Simulation summary

According to LAK, LiGd3Ag4 (Im-3m, #229) (remark: doubtful: the cell and its end members may not have kept one structure) has a mixing enthalpy with respect to Pm-3m GdAg and Pm-3m LiAg of 25.26 meV atom⁻¹.